Computed values

Crystal, Symmetry, System, observed, Method, Remark, Result
intermetallic Au₈Ag₃Ga₂, "Cmmm, no. 65", -, -, HSE06, -, density of states within about 0.4 eV of the Fermi energy 0.260 states/eV per atom
intermetallic PtAuAg₂(112̄0) surface, "P6̄m2, no. 187", 8.4 Å slab, -, PBEsol, -, work function φ 4.67 eV
palladium zinc selenide (Pd₅ZnSe), "P4/mmm, no. 123", "point defect Cl(Se), 1 of 4 replaced", -, PET-MAD-S 1.6 (machine-learned potential), -, ΔE_sub 1.20 eV
BaAgF5, P-1, "(100) surface, 8.3 Å film", -, SevenNet-l3i5 (machine-learned potential), -, surface formation energy 0.33 J/m²
ZrTi2TaN4, P2/m, "Sb substituting for Ta, 1 in 4", -, PET-OMat-S (machine-learned potential), -, ΔE_sub 5.42 eV
inverse trirutile Cr2WO6, P42/mnm, "neutral W-on-Cr antisite, 36-atom cell", -, r2SCAN-L, "not the ground state; doubtful: the moment doesn't fit the electron count, so bands are partly filled on this k-mesh", cell spin magnetic moment 20.29 μB; maximum spin magnetic moment on a single atom 2.801 μB
intermetallic CaGa₄, "I4/mmm, no. 139", "point defect La(Ca), 1 of 9 replaced", -, BLYP, -, density of states within about 0.4 eV of the Fermi energy 0.246 states/eV per atom
strontium zinc arsenide (Sr₂Zn₂As₃), "C2/m, no. 12", "point defect Hg(Zn) (site 1 of 2), 1 of 12 replaced", -, PBEsol, -, ΔE_sub 0.54 eV
gallium titanium oxide (Ga₂Ti₂O₇), "P2₁/c, no. 14", "(010) face, 9.8 Å slab", -, PBEsol, -, electron affinity 4.45 eV
Cu₄ScInAl₂S₄Se₄, "C2, no. 5", -, -, PET-OMat-S (machine-learned potential), -, polycrystalline shear modulus in the Voigt-Reuss-Hill approximation 23.55 GPa; modulus of elasticity (Hill average) 63.17 GPa; highest Γ-point phonon frequency of the simulation cell 395.5 cm⁻¹; Poisson's ratio from the Hill-averaged bulk and shear moduli 0.341; isotropic aggregate VP 4.731 km s⁻¹; aggregate shear-wave velocity VS 2.323 km s⁻¹
Ti₆SnGePt, "P6̄, no. 174", -, -, PET-OMat-S (machine-learned potential), -, volume per atom 17.5 A^3/atom
Rh₆B₂Sn₃Bi₂, "P6̄2m, no. 189", "point defect Fe(Rh), 1 of 12 replaced", -, PET-OMat-S (machine-learned potential), -, ΔE_sub 1.20 eV
hafnium palladium sulfide (Hf₂PdS₆), "P1̄, no. 2", -, -, HSE06, -, calculated energy gap 1.41 eV
yttrium platinum silicide (Y₂PtSi₃), "P6/mmm, no. 191", "point defect Sb(Si), 1 of 12 replaced", -, HISS+SOC, -, density of states within about 0.4 eV of the Fermi energy 0.247 states/eV per atom
hafnium selenide (HfSe₅), "Cmcm, no. 63", -, -, SevenNet-l3i5+D3(BJ) (machine-learned potential), -, volume per atom 25.4 A^3/atom
Pd2Ni3PtSi4, Amm2, -, -, PBEsol, -, volume per atom 12.5 A^3/atom
Mo3Al8, C2/m, "Au substituting for Mo (11-fold site), 16.7% Au", -, LDA, -, density of states within about 0.4 eV of the Fermi energy 0.330 states/eV per atom
TeP₂O₆ClF, "P3, no. 143", -, -, SevenNet-0+D3(BJ) (machine-learned potential), -, volume per atom 17.4 A^3/atom
orpiment (arsenious sulfide), "P2₁/c, no. 14", "point defect Bi(As) (site 2 of 2), 1 of 16 replaced", "undoped As2S3 (monoclinic, P21/c): band gap = 2.5 eV", DD-PBE0, -, calculated largest energy gap near the Fermi level 2.575 eV; calculated electronic gap between occupied and empty levels 2.575 eV
ordered Ge₀.₇₅Si₀.₂₅, "P2₁/m, no. 11", "neutral point defect Ge(Si), supercell size: 32 atoms, chemical potential limit: Ge-rich", -, PET-OMAD-S (machine-learned potential), -, E_form 0.03 eV
rubidium indium sulfide (Rb₄In₂S₅), "P1̄, no. 2", "point defect N(S) (site 3 of 5), 10% N doping", -, LDA, -, cell spin magnetic moment 1.001 μB; maximum spin magnetic moment on a single atom 0.543 μB
LuFeNO(110) surface, "P4/mmm, no. 123", 6.9 Å slab, -, TM, doubtful: it includes the strain energy of another functional's geometry, surface formation energy 1.10 J/m²
Ta3NbRu4, P4/mmm, -, -, WC, -, density of states within about 0.4 eV of the Fermi energy 0.836 states/eV per atom
intermetallic Ta₂Cr₂MoFe, "C2/m, no. 12", -, -, LDA, doubtful: it includes the strain energy of another functional's geometry, formation enthalpy -0.06 eV per atom